DFT results

Formula, Symmetry, Theory, Remark, Highest Γ-point phonon frequency [1/cm]
InGaNAs, P3m1, PBE, without LO-TO splitting, 466
ordered WGe₀.₅Si₁.₅, Amm2, PET-OMAD-S (machine-learned potential), without LO-TO splitting, 403
TaNbFe4Al2, R-3m, PBE, without LO-TO splitting, 338
PbGeCSi, P3m1, MACE-MPA-0 (machine-learned potential), without LO-TO splitting, 567